Within r2SCAN+rVV10, the etch step (*Si)2(*SiCl)CCl + Cl2(g) → (*Si)2CCl2 + *SiCl2 (Cl2 breaking the C-Si dimer bond; C in place of the reacting Si atom) on Si(100)-(2×1), with one Cl on each dimer atom (1.18 nm² cell) is found to have a length of the new C-Cl bond in the product of 1.80 Å and a length of the new Si-Cl bond in the product of 2.09 Å.